uncovered, distorted (100) face of TaN in its cubic phase, C atom (bonded to 2 H, C and Ga; one of 2 alike) of intact adsorbed GaEt3, surface concentration Γ = 0.65 nm⁻²
functional: r2SCAN on r2SCAN+rVV10 geometries
remark: the thin slab distorts; the surface is metastable, as it has a lower form; the hole is probably overscreened in this small cell
final-state Bader charge of C, including the core-hole charge: -1.16 e
screening electrons gained by the adsorbate with the core hole (Bader count, which overstates charge transfer): 0.36

bare Si(100), with buckled dimers (p(2×2)), C atom (bonded to H, 2 C and Pt; one of 2 alike) of intact adsorbed Pt(MeCp)Me3, coverage 0.85 per nm²
functional: r2SCAN on r2SCAN+rVV10 geometries
remark: partly dissociated, with a bond stretched by over 18%; at best metastable, as a reacted form is lower
net Bader charge of the carbon atom in the ground state: -0.17 e
final-state Bader charge of C, including the core-hole charge: -1.22 e
screening electrons gained by the adsorbate with the core hole (Bader count, which overstates charge transfer): 0.28

clean rutile TiO2(110), C atom (in C5H7O2; bonded to O and 2 C; one of 2 alike) of reacted acetylacetone (enol) (split into C5H7O2 (on Ti) and H (on O)), surface concentration Γ = 0.87 nm⁻²
functional: r2SCAN on r2SCAN+rVV10 geometries
remark: other products may be lower
net Bader charge of the carbon atom in the ground state: 0.76 e
final-state Bader charge of C, including the core-hole charge: -0.37 e
screening electrons gained by the adsorbate with the core hole (Bader count, which overstates charge transfer): 0.26

clean 4H-SiC (11-20), C atom (in C2H6Ga; bonded to 3 H and Ga; one of 2 alike) of reacted GaMe3 (split into C2H6Ga (on C) and CH3 (on Si)), surface concentration Γ = 0.93 nm⁻²
functional: r2SCAN on r2SCAN+rVV10 geometries
remark: other products may be lower
net Bader charge of the carbon atom in the ground state: -0.40 e
final-state Bader charge of C, including the core-hole charge: -1.25 e
screening electrons gained by the adsorbate with the core hole (Bader count, which overstates charge transfer): 0.26
spread of initial-state C 1s binding-energy shifts over like sites (maximum minus minimum): 0.12 eV

hydroxylated (0001) slab of hexagonal La2O3 (OH coverage: 10.0 nm⁻²), C atom (in C6H18N3Ti; bonded to 3 H and N; one of 6 alike) of the adsorbed product of the step O-H* + Ti(NMe2)4 → O-Ti(NMe2)3* + HNMe2, surface concentration Γ = 0.83 nm⁻²
functional: r2SCAN on r2SCAN+rVV10 geometries
remark: one of several forms of this termination; the surface is metastable, as it has a lower form; the product may have lower forms; a little less sure, as it converged slowly
final-state Bader charge of C, including the core-hole charge: -0.75 e
screening electrons gained by the adsorbate with the core hole (Bader count, which overstates charge transfer): 0.14

additional C atom in a-W2C, one cell, lowest-energy site, W neighbor distances 2.07, 2.14, 2.14, 2.15, 2.20, 2.21 Å
functional: r2SCAN
remark: a learned potential made the glass
net Bader charge of the carbon atom: -1.62 e
rough estimate of the partial volume of carbon: 4.6 Å^3
largest shift in a host atom's position (one carbon atom): 0.14 Å

(-111)-oriented monoclinic ZrO2 after surface hydroxylation (4.5 × 10¹⁴ OH/cm² in bridging sites), C atom (bonded to 3 H and C; one of 4 alike) of intact adsorbed Zr(NEtMe)4, surface concentration Γ = 0.75 nm⁻²
functional: r2SCAN on r2SCAN+rVV10 geometries
remark: a bond of the surface opens
net Bader charge of the carbon atom in the ground state: 0.08 e
final-state Bader charge of C, including the core-hole charge: -1.09 e
screening electrons gained by the adsorbate with the core hole (Bader count, which overstates charge transfer): 0.13
spread of initial-state C 1s binding-energy shifts over like sites (maximum minus minimum): 0.16 eV

adsorbate-free Mo (110) facet, C atom (bonded to 3 C, and to Mo of the surface) of intact adsorbed Ru(EtCp)2, surface concentration Γ = 0.89 nm⁻²
functional: r2SCAN on r2SCAN+rVV10 geometries
remark: partly dissociated, with a bond stretched by over 18%
net Bader charge of the carbon atom in the ground state: -0.20 e
final-state Bader charge of C, including the core-hole charge: -1.19 e
screening electrons gained by the adsorbate with the core hole (Bader count, which overstates charge transfer): 0.89

hydroxylated bixbyite In2O3(111) substrate with 3.4 × 10¹⁴ bridging OH groups/cm², C atom (in C4H12NSi; bonded to 3 H and C; one of 2 alike) of the adsorbed product of the step O-H* + SiH2(NEt2)2 → O-SiH2(NEt2)* + HNEt2, surface concentration Γ = 0.56 nm⁻²
functional: r2SCAN on r2SCAN+rVV10 geometries
remark: the product may have lower forms
net Bader charge of the carbon atom in the ground state: -0.03 e
final-state Bader charge of C, including the core-hole charge: -1.10 e
screening electrons gained by the adsorbate with the core hole (Bader count, which overstates charge transfer): 0.13
spread of initial-state C 1s binding-energy shifts over like sites (maximum minus minimum): 0.32 eV

bare β-Ga2O3(010), C atom (bonded to 3 F and C; C-F 1.32 to 1.41 Å, C-C 1.50 Å) of intact adsorbed hexafluoroacetylacetone (enol), coverage 0.73 per nm²
functional: r2SCAN on r2SCAN+rVV10 geometries
remark: the surface is metastable, as it has a lower form; at best metastable, as a reacted form is lower; a bond of the surface opens
net Bader charge of the carbon atom in the ground state: 1.82 e

W(110) with half a monolayer of O adsorbed at three-fold hollows in a (2×1) pattern, C atom (in C6H18N3Ti; bonded to 3 H and N; one of 6 alike) of the adsorbed product of the step Ti(NMe2)4 → Ti(NMe2)3* + NMe2*, surface concentration Γ = 0.88 nm⁻²
functional: r2SCAN on r2SCAN+rVV10 geometries
remark: the product may have lower forms
net Bader charge of the carbon atom in the ground state: 0.34 e
final-state Bader charge of C, including the core-hole charge: -0.79 e
screening electrons gained by the adsorbate with the core hole (Bader count, which overstates charge transfer): 0.46
spread of initial-state C 1s binding-energy shifts over like sites (maximum minus minimum): 0.31 eV

β-Si3N4(0001) (6.0 NH2/nm², 6.0 NH/nm²), C atom (in C6H14O3V; bonded to 3 H and C; one of 4 alike) of the adsorbed product of the step N-H* + VO(OiPr)3 → N-VO(OiPr)2* + iPrOH, surface concentration Γ = 0.67 nm⁻²
functional: r2SCAN on r2SCAN+rVV10 geometries
remark: the product may have lower forms
net Bader charge of the carbon atom in the ground state: -0.04 e
final-state Bader charge of C, including the core-hole charge: -1.11 e
screening electrons gained by the adsorbate with the core hole (Bader count, which overstates charge transfer): 0.13
spread of initial-state C 1s binding-energy shifts over like sites (maximum minus minimum): 0.14 eV

clean (10-10) surface of AlN, C atom (in C12H10Co2O6; bonded to H, 2 C and 2 Co) of reacted dicobalt hexacarbonyl tert-butylacetylene (rearranged), surface concentration Γ = 0.59 nm⁻²
functional: r2SCAN on r2SCAN+rVV10 geometries
remark: other products may be lower
net Bader charge of the carbon atom in the ground state: -0.24 e

(101) surface of α-cristobalite SiO2 with a single-silanol density of 4.9 nm⁻², C atom (in C12H14O3Y; bonded to H, O, 2 C and Y) of the adsorbed product of the step O-Y(MeCp)2* + O3 → O-Y(MeCp)(MeCpO3)* (earlier: Y(MeCp)3 binds at O-H and loses MeCp as MeCpH), surface concentration Γ = 0.61 nm⁻²
functional: r2SCAN on r2SCAN+rVV10 geometries
remark: the product may have lower forms
net Bader charge of the carbon atom in the ground state: 0.39 e
final-state Bader charge of C, including the core-hole charge: -0.60 e
screening electrons gained by the adsorbate with the core hole (Bader count, which overstates charge transfer): 0.07

hydroxylated wurtzite ZnO(0001), with 5.6 bridging OH per nm², C atom (in C6H15InN; bonded to 3 H and In) of the adsorbed product of the step O-H* + InMe2(dmp) → O-InMe(dmp)* + CH4 (dmp = 3-dimethylaminopropyl), coverage 0.92 per nm²
functional: r2SCAN on r2SCAN+rVV10 geometries
remark: the slab has an unscreened polarization field; the product may have lower forms
net Bader charge of the carbon atom in the ground state: -0.35 e
final-state Bader charge of C, including the core-hole charge: -1.17 e
screening electrons gained by the adsorbate with the core hole (Bader count, which overstates charge transfer): 0.17

adsorbate-free Cu (111) facet, C atom (in CH3; bonded to 3 H, and to 3 Cu of the surface) of the adsorbed product of the step AlMe3 → AlMe2* + Me*, surface concentration Γ = 1.14 nm⁻²
functional: r2SCAN on r2SCAN+rVV10 geometries
remark: the product may have lower forms
net Bader charge of the carbon atom in the ground state: -0.47 e
final-state Bader charge of C, including the core-hole charge: -1.19 e
screening electrons gained by the adsorbate with the core hole (Bader count, which overstates charge transfer): 0.65